First-principles data

compound & symmetry & system & functional & result & lab value \\
\hline
LiO4I & I41/a & sheet, 1 layer & PBE+D3(BJ) & calculated smallest direct gap 2.864 eV & - \\
orthorhombic TiGeSi & Fdd2 & (100)-oriented surface, t$_{film}$ = 3.7 Å & r2SCAN & E$_{vac}$ − E$_F$ 4.00 eV & - \\
monoclinic HfTiO$_4$ (hafnium titanate) & C2 & (100)-oriented surface, t$_{film}$ = 9.7 Å & PBE & EA 4.65 eV & - \\
cubic HgTe (mercuric telluride) & F$\bar{4}$3m & - & LDA (VWN) & calculated E$_g$ 0.00 eV & band gap 0.0 eV (300 K) \\